| crystal | space group | case | method | remark | result |
|---|---|---|---|---|---|
| wurtzite BeO | P63mc | Zr on Be's site | r2SCAN with HSE06 band edges | an unsure finite-size correction; such peaks were too low in GaN | vertical emission energy for radiative hole capture by the +1 state 4.06 eV |
| wurtzite CoO(0001) with 5.7 bridging OH per nm² (a model of native cobalt oxide) | - | reaction [C2H3O2]* + Hf(NMe2)4 → NMe2* + [C2H3O2]Hf(NMe2)3* (Hf(NMe2)4 = tetrakis(dimethylamido)hafnium) at a full inhibitor layer of acetic acid (bound by AcOH + OH* → C2H3O2* + H2O; 5.7 per nm²), less one molecule per cell,, 1.40 nm² cell | r2SCAN+rVV10 | not checked against measurements; other bonds change too; the top may be a constrained point on the way into the layer | transition-state level, with the zero of energy at the separated reactants 1.05 eV |